Calculated properties

Task: estimate the PET-MAD-S 1.6 (machine-learned potential) result for Ge2Si3 (space group C2/c).
Answer: mean atomic volume 21.1 Å3/atom

Q: What does PET-OMat-S+D3(BJ) (machine-learned potential) give for monoclinic AsSeBr (space group P2₁/m)?
A: The mean atomic volume is 26.4 Å3/atom.